| Formula | Case | Theory | Remark | Binding energy (positive if bound) relative to interstitial F 4.7 Å into the amorphous HfO2 (Fermi level at the CBM of amorphous HfO2) [eV] |
|---|---|---|---|---|
| an O vacancy with added F near the interface of amorphous HfO2 on amorphous SiO2 | 2.0 Å into the amorphous HfO2 from interface 1 | hybrid DFT (HSE06) | one site in one model; not checked against measurements | -2.84 |